| crystal | case | method | remark | ΔHr(T = 298 K) [kJ mol⁻¹] |
|---|---|---|---|---|
| gas-phase reaction MoO2(acac)2 + cyclo[NHSiH2NHSiH2] → MoO2(NHSiH2NHSiH2OC(CH3)(CHC(O)(CH3)))(acac) | second reactant: a molecular model of a silazane ring of two Si; surface modeled: silicon nitride; acac: acetylacetonate | PW6B95-D3(BJ)//ωB97X-D3(BJ) | not checked against measurements; a structure keeps a stray imaginary mode | -76.5 |